Computed values

TiSc2Na3S6 in C2/m was studied in r²SCAN, where its volume equals 19.6 Å³/atom.

AuAg2Pd6 in Fmmm was studied in r²SCAN, where its resistivity times mean free path along worst axis equals 12.0 ×10⁻¹⁶ Ω m².

Within r2SCAN+rVV10 shifted to the HSE06 gap, C9H12N2O6 in P1 is found to have a refractive index at 589 nm (at 49° from c) of 1.55, a refractive index at 589 nm (at 33° from b) of 1.78 and a refractive index at 589 nm (at 42° from a) of 1.80.

Within r²SCAN, NaAgOsCl6 in P-31c is found to have a net magnetic moment of 0.00 μB/atom.